crystal & symmetry & theory & remark & magnetic moment [μB per atom] \\
\hline
CaMo4Au2 & #51 & r²SCAN & - & 0.0 \\
NiGa2ZrN4 & P-3m1 & r²SCAN & - & 0.0 \\
LaGaMoO6 & Pna21 & r²SCAN & - & 0.0 \\
LaMoGa & Cmcm & r²SCAN & the magnetic order is undecided & 0.0 \\
BaSrZrO4 & #12 & r²SCAN & - & 0.0 \\
RhTaO4 & #109 & r²SCAN & - & 0.0 \\
SrZn2Te2O7 & #5 & r²SCAN & - & 0.0 \\
Ta4W & #87 & r²SCAN & - & 0.0 \\
In2TeSe4 & #87 & r2SCAN+rVV10 & - & 0.0 \\
Mn4WO5 & I4/m & r2SCAN+U & - & 0.0 \\
Cs(O2)2Cl & #8 & r²SCAN & - & 0.0 \\
barium zirconium borate & #167 & r²SCAN & - & 0.0 \\
Nb4Ga2C & #227 & r²SCAN & - & 0.0 \\
CuMnVO4 & #62 & r2SCAN+U+rVV10 & - & 0.0 \\
CrSi2-type niobium digermanide & - & r²SCAN & - & 0.0 \\
WGa & #129 & r²SCAN & - & 0.0 \\
orthorhombic-I hafnium oxide & - & r²SCAN & - & 0.0 \\
CBi2 & #164 & HSE06+D3 & - & 0.0 \\
Ir2CoSb & #139 & r²SCAN & - & 0.5 \\
Mg3Fe2PdO4(BO3)2 & #55 & r2SCAN+U & - & 0.0 \\
CuSiF6·4H2O & #14 & r2SCAN+U+rVV10 & the magnetic order is undecided & 0.1 \\
SrHfTa2O6 & Pmmm & r2SCANh & - & 0.0 \\
SrCuS2O6 & P21 & r²SCAN & the magnetic order is undecided & 0.0 \\
Ru3Pt3Ga & #166 & r²SCAN & - & 0.0 \\
Mo3N4 & #14 & r²SCAN & - & 0.0 \\
iron(III) tantalate & #88 & r²SCAN & - & 0.0 \\
BaLaYMnO6 & P21 & r2SCAN+U & - & 0.0 \\
Sr3SnSe4 & Pm-3m & r2SCAN+rVV10 & - & 0.0 \\
Cu11V4O16 & #115 & r²SCAN & the magnetic order is undecided & 0.0 \\
Fe6CoRh4Ga & #47 & r²SCAN & - & 2.0 \\
FeBr3 & R-3c & r2SCAN+U+rVV10 & - & 0.0 \\
Ca2HfRuO6 & Cc & r²SCAN & - & 0.2 \\